formula	space group	method	result
Rb₂KScF₆	P2₁/c	DFT (r2SCAN)	r2SCAN gap without the coupling 7.61 eV
Ba3Zn2Ga	C2/c	DFT (r2SCAN)	calculated band gap 0.00 eV